Computed values

We ran r2SCAN on intermetallic Ta₅Pd (P4/mmm, No. 123) and found that its DOS within ~0.2 eV of EF is 0.924 states/eV per atom. We ran r2SCAN+D3(BJ) on WHfS4 (P-6m2) (on the lattice of WMoS4) and found that its DOS within ~0.2 eV of EF is 0.141 states/eV per atom. When Sc2Pt6B (Fm-3m) is calculated with r2SCAN+SOC, the DOS within ~0.2 eV of EF is 0.632 states/eV per atom. When TiNb2Si2C5 (P3m1) is calculated with vdW-DF2, the DOS within ~0.2 eV of EF is 0.425 states/eV per atom. We ran r2SCAN on AgKIn2O2 (Cm) and found that its DOS within ~0.2 eV of EF is 0.249 states/eV per atom. When intermetallic NbV₅ (Cmmm, No. 65) ((001) biaxial strain, ε∥ = -1.5%, ε⊥ = 0) is calculated with HSE06, the DOS within ~0.2 eV of EF is 1.166 states/eV per atom, the ΔE vs. the undeformed cell is 8.244 meV atom⁻¹ and the mean in-plane stress σ∥ (positive = tensile) is -6.683 GPa. We ran MS-B86bl on Ge1 Pd1 Si1 (P4/nmm, No. 129) and found that its DOS within ~0.2 eV of EF is 0.316 states/eV per atom. When CaYSe2 (R-3m) is calculated with LAK, the DOS within ~0.2 eV of EF is 0.386 states/eV per atom and the average vF is 6.062 10⁵ m/s. When intermetallic CoNi₂Ga (P4/mmm, No. 123) is calculated with HSE06, the DOS within ~0.2 eV of EF is 0.379 states/eV per atom, the near-EF spin polarization is -29.33 % and the maximum local spin moment is 1.927 μB. When V2GaSi (P63/mmc) is calculated with HSE06, the DOS within ~0.2 eV of EF is 0.562 states/eV per atom, the G_VRH is 62.45 GPa, the modulus of elasticity (Hill average) is 163.2 GPa, the elastic constant C11 is 182.7 GPa, the elastic constant C12 is 112.5 GPa and the elastic constant C13 is 114.5 GPa. We ran HSEsol+SOC on La3Zn4Si2 (P-62m) and found that its DOS within ~0.2 eV of EF is 0.424 states/eV per atom. We ran HSE06 on platinum copper phosphide (Pt₅CuP) (P4/mmm, No. 123) ((001) biaxial strain, ε∥ = +1.5%, ε⊥ = 0) and found that its DOS within ~0.2 eV of EF is 0.536 states/eV per atom. When intermetallic Ca₅In₄Sn (P4/mmm, No. 123) is calculated with LDA, the DOS within ~0.2 eV of EF is 0.495 states/eV per atom. When intermetallic Au₂Pd₃NiIn₂ (Amm2, No. 38) is calculated with HSE06, the DOS within ~0.2 eV of EF is 0.271 states/eV per atom. When ordered ZrS₀.₅Se₁.₅ (Cm, No. 8) is calculated with rVV10 (remark: doubtful: it relaxed to a cell whose proportions differ from the given one's by over 8%), the DOS within ~0.2 eV of EF is 0.498 states/eV per atom, the G_VRH is 34.98 GPa, the modulus of elasticity (Hill average) is 91.92 GPa and the ν (Hill average) is 0.314. When intermetallic FeCo₂Pt₅Ni₂ (P2/m, No. 10) is calculated with r2SCAN, the DOS within ~0.2 eV of EF is 0.769 states/eV per atom, the near-EF spin polarization is -59.16 %, the G_VRH is 99.06 GPa, the modulus of elasticity (Hill average) is 259.9 GPa, the maximum local spin moment is 3.368 μB and the ν (Hill average) is 0.312. When barium silver copper germanide (Ba₂Ag₄CuGe₃) (P-4m2, No. 115) (ε_biax = +1% in the (001) plane) is calculated with optB86b-vdW (remark: doubtful), the DOS within ~0.2 eV of EF is 0.431 states/eV per atom. When C2 Fe1 P2 Ru3 Sc2 (Cm, No. 8) ((100) biaxial strain, ε∥ = +1.6%, ε⊥ = 0) is calculated with vdW-DF2, the DOS within ~0.2 eV of EF is 0.427 states/eV per atom. When neodymium selenide (NdSe₃) (Cmcm, No. 63) (lattice fixed to that of NdTe₃) is calculated with rev-vdW-DF2, the DOS within ~0.2 eV of EF is 0.858 states/eV per atom, the near-EF spin polarization is 48.95 % and the maximum local spin moment is 2.920 μB. When gold nickel arsenide (Au₅NiAs) (P4/mmm, No. 123) is calculated with LAK, the DOS within ~0.2 eV of EF is 0.521 states/eV per atom. We ran LDA on scandium palladium antimonide (Sc₂PdSb₃) (P-4m2, No. 115) (ε_biax = +1.5% in the (001) plane) and found that its DOS within ~0.2 eV of EF is 0.713 states/eV per atom. We ran LDA+SOC on intermetallic LiPtPd₂ (P4/mmm, No. 123) (lattice fixed to that of MgPtPd₂) and found that its DOS within ~0.2 eV of EF is 0.916 states/eV per atom and its average vF is 3.265 10⁵ m/s. We ran r2SCAN on SrCaRu2O6 (P4/mmm) and found that its DOS within ~0.2 eV of EF is 0.231 states/eV per atom, its near-EF spin polarization is -65.79 % and its maximum local spin moment is 1.478 μB. We ran LDA (VWN) on iron indium silicide (Fe₂InSi) (P4/mmm, No. 123) (lattice fixed to that of Fe₂AlSi) and found that its DOS within ~0.2 eV of EF is 0.888 states/eV per atom, its average vF is 2.350 10⁵ m/s, its near-EF spin polarization is -27.79 % and its maximum local spin moment is 0.169 μB.